With r²SCAN, we obtain for a free-standing 2D crystal of monoclinic PdSnSe4 in C2/m, monoclinic (1 layer) (remark: doubtful: it includes the strain energy of another functional's geometry) an E_form of -0.34 eV/atom.
With HSE06, we obtain for cubic BaPo in Fm-3m, cubic an E_form of -1.83 eV/atom.
Calculations on tetragonal ScZn2Ga in P4/mmm, tetragonal with PBEsol yield an E_form of -0.40 eV/atom.
With r2SCAN+D3(BJ), we obtain for a free-standing 2D crystal of monoclinic CdClI in P21/m, monoclinic (1 layer) an E_form of -1.12 eV/atom.
With r²SCAN, we obtain for Ca4Au3Bi in R-3m an E_form of -0.86 eV/atom.
Calculations on monoclinic La2Pt2Ga3Ge3 in C2, monoclinic with LDA (remark: doubtful: it includes the strain energy of another functional's geometry) yield an E_form of -0.85 eV/atom.
With LDA, we obtain for orthorhombic RhCoCuAl3 in Amm2, orthorhombic (remark: doubtful: it includes the strain energy of another functional's geometry) an E_form of -0.63 eV/atom.
Calculations on tetragonal MoGeSi in P4/mmm, tetragonal with PET-OMat-S (machine-learned potential) yield an E_form of -0.27 eV/atom.
With r2SCAN+D3(BJ)-ATM+SOC, we obtain for rhombohedral In3Ga2PSb4 in R3m, rhombohedral (remark: doubtful: it includes the strain energy of another functional's geometry) an E_form of -0.16 eV/atom.
With PBEsol, we obtain for a sheet of SnSbTe3 in P21/m (1 layer) (remark: doubtful: it includes the strain energy of another functional's geometry) an E_form of -0.12 eV/atom.
Calculations on orthorhombic Ba4MnCuSi6 in Fmm2, orthorhombic with LDA (remark: not the ground state; doubtful: it includes the strain energy of another functional's geometry) yield an E_form of -0.32 eV/atom.
Calculations on orthorhombic Ti6V6Mn2Cu in Fmmm, orthorhombic with PBEsol yield an E_form of -0.08 eV/atom.